At the r²SCAN level, the (010) surface of BaSrLuBiO6 (Pc) shows a γ_surf of 1.24 J m⁻². At the r2SCAN+U level, Fe19Si12O48 (P-1) shows a largest atom-resolved magnetic moment of 4.00 μB, a magnetization of 0.03 T and an energy advantage of parallel spin alignment over the best alternative arrangement of -58 meV per magnetic atom. At the r²SCAN level, the (100) surface of Cu8Si (I4/mmm) shows a γ_surf of 1.71 J m⁻². According to phonons alone in r2SCAN, at 300 K, Y5Zr3N8 (R-3m) has an electron λ_mfp (300 K, r2SCAN, any SOC correction applied) of 9.9 nm and a phonon-limited electrical resistivity at room temperature of 14.99 μΩ cm. At the r2SCAN+rVV10 level, chalcopyrite AgGaTe2 shows a calculated E_gap of 0.78 eV. In experiments on it, the band gap is 1.32 eV (chalcopyrite, 300 K). According to HSE06, with r2SCAN's spin-orbit correction, Bi3O2S3 (C2/m) (wavelength: 980, thickness: 1500, diameter: 20, bias: 2, gap: HSE06, bands: hse06) has a calculated photodiode band gap of 0.48 eV. At the HSE level, Sr2SeS (R-3m) shows a calculated lowest direct bandgap of 3.76 eV. According to r²SCAN, Ba2Ni5Si4 (C2/m) has an electrical resistivity due to phonon scattering at room temperature in the direction of highest conductivity, calculated with r²SCAN of 33.48 μΩ cm.